Computed values

Compound; Space group; Theory; Remark; Result
K3GdBr3Cl3; R3; r²SCAN+rVV10; -; "pressure derivative of the band gap 114 meV/GPa; calculated dE_g/d ln V -1.68 eV; calculated volume deformation potential of the minimum direct band gap -1.76 eV; volume scaling exponent of the magnetic moment 0.00; bulk modulus 14.8 GPa"
InBa2F8; C2/m, No. 12; DFT-r2SCAN; -; "pressure derivative of the band gap -50.4 meV/GPa; calculated dE_g/d ln V 2.44 eV; calculated volume deformation potential of the minimum direct band gap 2.71 eV; volume scaling exponent of the magnetic moment 0.03; bulk modulus 48.4 GPa"
BaTm2CuO5; Pnma; DFT-r2SCAN; "4f levels left out; 4f moments left out"; "pressure derivative of the band gap 1.2 meV/GPa; calculated dE_g/d ln V -0.16 eV; calculated volume deformation potential of the minimum direct band gap -0.14 eV; volume scaling exponent of the magnetic moment 0.05; bulk modulus 141 GPa"
AlAgSe2; P3m1, No. 156; DFT-r2SCAN; -; "pressure derivative of the band gap 45.2 meV/GPa; calculated dE_g/d ln V -3.12 eV; calculated volume deformation potential of the minimum direct band gap -3.01 eV; bulk modulus 69.2 GPa"
Cu2NiSnO4; P2/m; r²SCAN+U; -; "pressure derivative of the band gap 21.5 meV/GPa; calculated dE_g/d ln V -2.96 eV; calculated volume deformation potential of the minimum direct band gap -2.91 eV; volume scaling exponent of the magnetic moment 0.02; bulk modulus 138 GPa"
Ac2NCl3; Ibam; r²SCAN+rVV10; -; "pressure derivative of the band gap -158 meV/GPa; calculated dE_g/d ln V 6.20 eV; calculated volume deformation potential of the minimum direct band gap 6.51 eV; bulk modulus 39.1 GPa"
CaSrSiO4; P21/m, No. 11; DFT-r2SCAN; -; "pressure derivative of the band gap 94.7 meV/GPa; calculated dE_g/d ln V -6.70 eV; calculated volume deformation potential of the minimum direct band gap -6.70 eV; bulk modulus 70.7 GPa"
ScGeSbO6; P42nm, No. 102; DFT-r2SCAN; -; "pressure derivative of the band gap 48.3 meV/GPa; calculated dE_g/d ln V -10.3 eV; calculated volume deformation potential of the minimum direct band gap -10.3 eV; bulk modulus 212 GPa"
IrAsP; P21, No. 4; DFT-r2SCAN; -; "pressure derivative of the band gap 13.0 meV/GPa; calculated dE_g/d ln V -2.41 eV; bulk modulus 186 GPa"
SnNa6I8; Fm-3m, No. 225; r²SCAN+rVV10; -; "pressure derivative of the band gap -90.0 meV/GPa; calculated dE_g/d ln V 1.49 eV; calculated volume deformation potential of the minimum direct band gap 0.78 eV; bulk modulus 16.5 GPa"
Zr8Y2O19; P-4m2, No. 115; DFT-r2SCAN; -; "pressure derivative of the band gap -12.8 meV/GPa; calculated dE_g/d ln V 2.55 eV; calculated volume deformation potential of the minimum direct band gap 4.07 eV; bulk modulus 199 GPa"
KH3FPO4; P21/c, No. 14; DFT-r2SCAN; -; "pressure derivative of the band gap 196 meV/GPa; calculated dE_g/d ln V -3.66 eV; calculated volume deformation potential of the minimum direct band gap -3.85 eV; bulk modulus 18.7 GPa"
BiAg5S4; Pmmn, No. 59; DFT-r2SCAN; -; "pressure derivative of the band gap -54.4 meV/GPa; calculated dE_g/d ln V 1.75 eV; bulk modulus 32.1 GPa"
NaH2As3O9; P-1, No. 2; DFT-r2SCAN; -; "pressure derivative of the band gap 47.0 meV/GPa; calculated dE_g/d ln V -1.88 eV; calculated volume deformation potential of the minimum direct band gap -1.89 eV; bulk modulus 40.0 GPa"
MnCaBaSe3; Cmcm, No. 63; r²SCAN+rVV10; -; "pressure derivative of the band gap -64.1 meV/GPa; calculated dE_g/d ln V 2.42 eV; calculated volume deformation potential of the minimum direct band gap 1.29 eV; volume scaling exponent of the magnetic moment 0.07; bulk modulus 37.7 GPa"
ZrNa2Se3; C2/m, No. 12; DFT-r2SCAN; -; "pressure derivative of the band gap -46.1 meV/GPa; calculated dE_g/d ln V 1.79 eV; calculated volume deformation potential of the minimum direct band gap 1.32 eV; bulk modulus 38.8 GPa"